Calculated properties

According to GGA-PBEsol, paraelectric lithium niobate (at 2.5 GPa) (remark: doubtful) has a directionally averaged hole effective mass (harmonic mean) of 1.732 m₀.